Pd–Xe pair (neutral atoms, isolated), lowest electronic state found, head-on collision, by centre-of-mass energy | scalar-relativistic MP2 (remark: not checked against measurements; less sure, as one determinant describes the pair poorly) | minimum approach distance at an energy of 300 eV 0.986 Å | minimum approach distance at an energy of 1000 eV 0.724 Å
short-circuited SrIrO3/BaTiO3/SrIrO3 (001) capacitor with a tetragonal P4mm film and SrO-terminated electrodes, 17 cation planes thick, ending in TiO2, cubic perovskite SrIrO3 strained to fit the film, abrupt single-domain model | LDA on r2SCAN+rVV10 geometries (remark: the same calculation in r2SCAN+rVV10 missed its lab check; a band edge may be pinned at the Fermi level; includes any change in the interface's bonding) | ΔΦB for electrons (P away from electrode − P toward electrode) 0.57 eV
zincblende InAs, H at an interstitial site | DFT-HSE06 (remark: this method missed its lab check) | most positive stable charge state 1 e | lower limit of the stable charge states 0.00 e
O-precovered Ru(0001) (11.8 O per nm²) with adsorbed RuCl, 1.02 nm² cell | rev-vdW-DF2 | shortest Ru-Ru bond length at the adsorbate/surface interface 2.41 Å | d(Ru–Cl) in the adsorbate 2.21 Å